* ordered Ga0.5Al0.375In0.125As0.75Sb0.25 in Cm, [100] axis strained uniaxially by +2.4%: hybrid DFT (HSE06) CBM effective mass 0.09 m0
* chalcopyrite CdSnP2 in I-42d, +2% biaxial strain in the (100) plane, other dimensions held: hybrid DFT (HSE06) CBM effective mass 0.07 m0; vs experiment: unstrained CdSnP2 (I-42d): electron mass 0.035 m_e (density-of-states)
* Ba2ZrS2Te2 in I4/mmm: mBEEF CBM effective mass 0.33 m0
* C51H33Cl3O4S4 in P1, at 2 gigapascals: HSE06+D3 (remark: doubtful) CBM effective mass 4.47 m0
* C12H12Cl4N2Ni in P-1, constrained to the C12H12Cl4N2Pd lattice: HSE06+D3(BJ) CBM effective mass 1.13 m0
* Ca2AlBiO6 in I4/m: DFT (r2SCAN) CBM effective mass 0.41 m0
* Y3AsO6 in R-3: vdW-DF2 (remark: doubtful) CBM effective mass 5.01 m0
* C10H10Br2CdN6O2 in P-1, on the lattice of C10H10Cl2CdN6O2: rVV10 (remark: doubtful) CBM effective mass 3.49 m0
* PbHfN2 in P4/nmm, constrained to the BaHfN2 lattice: DFT (r2SCAN) CBM effective mass 0.27 m0
* Rb2TeSeS4 in P1: mTASK (remark: doubtful) CBM effective mass 0.98 m0
* AgGaO2 (silver gallium oxide) in Pna21, ε_biax = +1% in the (100) plane, all other strains zero: TM (remark: doubtful: the gap is so narrow that the bands may be inverted) CBM effective mass 0.20 m0
* ZnGa2SnO6 in R3, +3% uniaxial strain along [11-20]: DFT (r2SCAN) CBM effective mass 0.22 m0
* TiCl2 in Fmm2, +1% biaxial strain in the (010) plane, other dimensions held: r2SCAN+rVV10 (remark: doubtful) CBM effective mass 1.25 m0
* CO2 (carbon dioxide) in Pbcn, at 4 gigapascals: HISS CBM effective mass 0.77 m0
* MgPb3Se2Te2 in Cmm2: DFT (r2SCAN) CBM effective mass 0.15 m0
* C4H8N2O2Se in P-1, -0.5% biaxial strain in the (010) plane: rVV10 (remark: doubtful) CBM effective mass 3.58 m0
* C18H12N4 in P-1, at 1.5 gigapascals: r2SCAN+rVV10 CBM effective mass 0.82 m0
* C20H14S2 in P21/c, at 1 gigapascals: rVV10 CBM effective mass 1.74 m0
* Li6TaBiO8 in Fmm2, -1% uniaxial strain along [010]: hybrid DFT (HSE06) CBM effective mass 1.06 m0
* ordered Hg0.4Mg0.6S0.2Se0.8 in R3m: DFT (r2SCAN) CBM effective mass 0.10 m0
* hexagonal zinc telluride in P63mc, ε_biax = -0.8% in the (10-10) plane: TASK CBM effective mass 0.18 m0; vs experiment: unstrained ZnTe (F-43m): electron mass 0.124 m_e (conduction band edge)
* SnGa4S7 in Pc: DFT (r2SCAN) CBM effective mass 0.38 m0
* SiH4 (silane) in C2/c, at 2 gigapascals: r2SCAN+rVV10 CBM effective mass 0.56 m0
* Li2SrGeSe4 in I-42m, at 2 gigapascals: DFT (PBEsol) CBM effective mass 0.35 m0
* W2MoSe6 in P-6m2, at 1.5 gigapascals: optB88-vdW (remark: doubtful) CBM effective mass 0.59 m0
* BaSiO3 in Pm-3m, on the lattice of SrSiO3: DFT (r2SCAN) CBM effective mass 0.32 m0
* Mg2LaBiO6 in R3: DFT (LDA) CBM effective mass 0.46 m0
* Ga4C2SSe in I-4: optB88-vdW CBM effective mass 0.21 m0
* Cd5SnS5Te in P3m1: DFT (r2SCAN) (remark: doubtful: the gap is so narrow that the bands may be inverted) CBM effective mass 0.12 m0
* BaZr4O9 in Pmmn, constrained to the BaTi4O9 lattice: DFT (r2SCAN) CBM effective mass 1.17 m0
* KFeSe2 in C2/c: DFT (r2SCAN) CBM effective mass 3.13 m0
* ordered Mg0.8Zn0.2Te in R3m: vdW-DF2 CBM effective mass 0.14 m0